DFT results

## Br₂PdSe₆ (space group #2), Te(Br), sublattice concentration 1/6
LDA results
calculated widest band gap in the vicinity of the Fermi level: 0.467 eV
calculated E_LUMO − E_HOMO: 0.000 eV

## Ca₉O₂Sn₃ (space group #164), As(Sn) (site 2 of 2), sublattice concentration 1/6
r²SCAN results
calculated widest band gap in the vicinity of the Fermi level: 0.315 eV
calculated E_LUMO − E_HOMO: 0.000 eV

## Al₅As₄In₂P₃ (space group #1), Vac(P)⁰ (next to 1 Al and 3 In), calculated in a cell of 42 atoms
HSE06 results
calculated widest band gap in the vicinity of the Fermi level: 0.755 eV
calculated E_LUMO − E_HOMO: 0.000 eV

## Cd₂Mg₂Se₃Te (space group #8), Vac(Se)⁰ (next to 1 Cd and 3 Mg), calculated in a cell of 32 atoms
HISS+SOC results
calculated widest band gap in the vicinity of the Fermi level: 2.485 eV
calculated E_LUMO − E_HOMO: 2.485 eV

## rhombohedral antimony(III) telluride, Bi(Sb), sublattice concentration 1/14
HSE06 results
calculated widest band gap in the vicinity of the Fermi level: 0.555 eV
calculated E_LUMO − E_HOMO: 0.555 eV
observed: undoped Sb2Te3 (rhombohedral, R-3m): band gap 0.3 eV

## HfMn₂O₈W (space group #65), S(O) (next to 2 Mn and 1 W), sublattice concentration 1/16
B3LYP results
remark: not the ground state; doubtful
calculated widest band gap in the vicinity of the Fermi level: 2.379 eV
calculated E_LUMO − E_HOMO: 2.379 eV

## Mo3S2Se4, As substituting for S (site 2 of 2) in a sheet, 16.7% As
HISS results
calculated widest band gap in the vicinity of the Fermi level: 1.333 eV
calculated E_LUMO − E_HOMO: 0.508 eV
net spin magnetization integrated over the cell: 1 μ_B
maximum atom-resolved spin moment: 0.203 μ_B

## ordered Ge₀.₆Si₀.₄ (space group #15), Ge(Si)⁰ (next to 4 Ge), calculated in a cell of 50 atoms
TASK results
calculated widest band gap in the vicinity of the Fermi level: 0.918 eV
calculated E_LUMO − E_HOMO: 0.918 eV
observed: Ge0.6Si0.4 (alloy, amorphous): optical gap 1.53 eV (film, hydrogenated (about 10 at.% H), E04 gap (absorption 10^4 cm-1), photothermal deflection spectroscopy)